Calculated properties

## thermal ALD of Ni2Al3 on Al-terminated Ni2Al3(10-11) from Ni(EtCp)2, then AlI3, then H2, doses: 10 Pa for 2 s then 100 Pa for 10 s then 100 Pa for 10 s, with 5 s purges
a mean-field microkinetic model on RPBE//rev-vdW-DF2 (worse than guessing on published processes) results
remark: this model missed its lab check; the model has no sink for the precursor's carbon, so any that stays limits growth; no growth of Ni2Al3; that may be false, as this functional puts deposition too far uphill; not yet steady
net Al growth per cycle (400 °C): -0.0094 atoms/nm²
net Ni growth per cycle (400 °C): -0.0059 atoms/nm²

## thermal ALD of CuAl2 on Al/Cu-terminated θ-CuAl2(101) from [CuCl]3, then Al(N(CH3)2)3, then H2, doses: 10 Pa for 2 s then 100 Pa for 10 s then 100 Pa for 10 s, with 5 s purges
a mean-field microkinetic model on r2SCAN+rVV10//rev-vdW-DF2 (worse than guessing on published processes) results
remark: this model missed its lab check; growth may be false or begin too cold, as the functionals may put it too far downhill; growth from the precursor alone may be false; saturation is unsure, as dense layers rebuild the surface; self-limited growth, off the film's composition, with solid C favoured
net Al growth per cycle (200 °C): 0.00 atoms/nm²
net Cu growth per cycle (200 °C): 3.6 atoms/nm²